HSE gives neutral Va_Sb (site 6 of 6) in Sb6SeTe8 (space group P1) (supercell of 30 atoms) (remark: doubtful) a total spin moment per cell of 0.007 μB and a maximum site-projected spin moment of 0.004 μB. GGA-PBE predicts that Co substituting for Ga in GaF3 (space group R-3c) (1 in 8) has a total spin moment per cell of 4 μB and a maximum site-projected spin moment of 3.123 μB. LDA gives neutral Va_Al in Al2SiO5 (space group Cmcm) (supercell of 48 atoms) a total spin moment per cell of 0.928 μB and a maximum site-projected spin moment of 0.626 μB. GGA-PBEsol gives I_Se in Na3AsSe3 (space group P213) (1 in every 12 substituted) a total spin moment per cell of 1 μB and a maximum site-projected spin moment of 0.231 μB. GGA-PBEsol gives a neutral Si vacancy (site 1 of 2) in GeSi5N8 (space group I-4) (28-atom cell) a total spin moment per cell of 4 μB and a maximum site-projected spin moment of 0.451 μB. rev-vdW-DF2 predicts that neutral F_i in Ge2SbAlTe5 (space group P3m1) (supercell of 36 atoms) (remark: doubtful: the moment doesn't fit the electron count, so bands are partly filled on this k-mesh) has a total spin moment per cell of 0.604 μB and a maximum site-projected spin moment of 0.047 μB. PBE0 gives neutral Va_Si (site 1 of 5) in Sn4Ge3Si5 (space group Cm) (supercell of 36 atoms) (remark: doubtful) a total spin moment per cell of 0.001 μB. HSE06@PBE gives neutral Va_As (next to 3 Al and 1 Ga) in CuPt-ordered Ga0.5Al0.5As (space group R3m) (supercell of 64 atoms) (remark: doubtful) a total spin moment per cell of 0.009 μB and a maximum site-projected spin moment of 0.000 μB. PBE+D3(BJ) gives Ga_Zn (next to 1 S and 3 Se) in ordered ZnS0.5Se0.5 (space group P63mc) (1 in every 16 substituted) (remark: doubtful: the moment doesn't fit the electron count, so bands are partly filled on this k-mesh) a total spin moment per cell of 0.646 μB and a maximum site-projected spin moment of 0.261 μB. GGA-PBEsol predicts that Bi_Ge (site 1 of 3) in ordered Si1.5Ge1.5N4 (space group Pm) (1 in every 6 substituted) (remark: doubtful) has a total spin moment per cell of 0.499 μB and a maximum site-projected spin moment of 0.093 μB. GGA-PBEsol predicts that FeGa7Se8 (space group Cm) (intermediate pair) (remark: doubtful: the moment doesn't fit the electron count, so bands are partly filled on this k-mesh) has a total spin moment per cell of 6.886 μB and a maximum site-projected spin moment of 2.836 μB. r²SCAN predicts that N substituting for O (site 3 of 3) in Ta2O5 (space group Cmmm) (under +0.8% of biaxial strain in the (001) plane, 10% N) has a total spin moment per cell of 1 μB and a maximum site-projected spin moment of 0.571 μB.